DFT results

cubic HgNi₂Ge in Fm3̄m, no. 225 | PBE | density of states within about 0.2 eV of the Fermi level: 0.549 states/eV per atom | mean Fermi velocity: 5.330 10⁵ m/s